Calculated properties

BaAg2As2 in I4/mmm, tetragonal, pressure: 4 GPa by GGA-PBEsol -> calculated energy gap 0.00 eV
SrZrTi2O7 in C2, monoclinic, in the CaZrTi2O7 lattice by HSE -> calculated energy gap 5.49 eV
PdNb2O6 in C2/m, on the lattice of CuNb2O6 by TASK (remark: doubtful: a missing or small moment may come from starting with too little spin, or none) -> calculated energy gap 0.42 eV
GaBr2 in C2/m, monoclinic, pressure: 6 GPa by SOGGA11 -> calculated energy gap 2.78 eV
Sc4AsSb2Bi in P2/m, monoclinic by HSE -> calculated energy gap 0.00 eV
ordered HgSi0.25Ge0.75 in Pmm2, orthorhombic by vdW-DF-cx -> calculated energy gap 0.00 eV
Cd6S4SeTe in Cm, monoclinic by HSE -> calculated energy gap 1.21 eV
Si4H8N2S2 in C2/c, monoclinic, (100) biaxial strain, ε = -3% by GLLB-SC -> calculated energy gap 5.66 eV
BaNiCu2 in R-3m, rhombohedral by v2-sregTM -> calculated energy gap 0.00 eV
NaPuCO5 in P6_3/mmc, hexagonal by PBE0 -> calculated energy gap 5.22 eV
hexagonal W2N3, pressure: 1.5 GPa by HSE03 -> calculated energy gap 0.00 eV
PbC2O4 in C2/c, monoclinic by sX-LDA -> calculated energy gap 4.07 eV
HfTiSnS6 in R-3, +1.5% uniaxial strain along [11-20] by rev-vdW-DF2 (remark: doubtful: the gap is so narrow that the bands may be crossed or inverted) -> calculated energy gap 0.14 eV
NbVRu3Pb2 in R3m, rhombohedral, in the NbVRu3Ge2 lattice by mBEEF (remark: doubtful: so small a gap may close between the k-points) -> calculated energy gap 0.09 eV
La2InO2 in I4/mmm, tetragonal, +1.6% biaxial strain in (001), no Poisson relaxation by HSE -> calculated energy gap 0.00 eV
AuCo5Sn6 in P-3m1 by TPSS -> calculated energy gap 0.00 eV
CsPrS2 in R-3m, rhombohedral by HSE -> calculated energy gap 0.00 eV
Cd4PbS3Te2 in Cm, monoclinic by GLLB-SC -> calculated energy gap 2.11 eV
In5AlP5As in P3m1, trigonal, in the In5AlP5Sb lattice by r²SCAN -> calculated energy gap 0.69 eV
K2MgCl2I2 in I4/mmm, at 1 GPa by GGA-PBEsol -> calculated energy gap 3.74 eV
Sn2Zn2SeTe3 in P3m1, trigonal by r2SCAN-L -> calculated energy gap 0.61 eV
HfTa3C3Si in R3m, rhombohedral by HSE -> calculated energy gap 0.00 eV
K4TlInCl6 in C2/m, monoclinic by HSE -> calculated energy gap 4.27 eV
TlRuCrO6 in P312, trigonal by HSE (remark: doubtful) -> calculated energy gap 0.00 eV